Computed values

## Ru(0001)-p(2×2)-O (θ = 1/4, hcp sites), surface Ru atom (bonded to 9 Ru, and to Cl of the adsorbate; 1.2 Å below the adsorbate-free surface's top heavy atom; one of 2 alike) beside intact adsorbed MoCl5, at a coverage of 0.99/nm²
r2SCAN ΔSCF on r2SCAN+rVV10 geometries results
remark: its lab check passed, but had no case like this; at best metastable, as a reacted form is lower
binding energy of the Ru 3d5/2 photoemission line (zero at the Fermi level, calibrated using one measured line): 279.67 eV
XPS chemical shift of Ru 3d5/2 from the substrate component: -0.32 eV
Ru 3d5/2 BE shift from the substrate line (initial-state part only): -0.28 eV
final-state contribution to the Ru 3d5/2 core-level shift relative to the substrate peak: -0.04 eV

## bare RuAl(110), surface Ru atom (bonded to H, 6 Al and 4 Ru, and to 2 Si of the adsorbate; 0.2 Å above the adsorbate-free surface's top heavy atom) beside reacted trisilylamine (split into H4NSi3 (on Al and Ru) and 5 × H (on Ru)), coverage 1.00 per nm²
r2SCAN ΔSCF on r2SCAN+rVV10 geometries results
remark: its lab check passed, but had no case like this; its calibration, in a metal, may not carry over; other products may be lower
binding energy of the Ru 3d5/2 photoemission line (zero at the Fermi level, calibrated using one measured line): 279.22 eV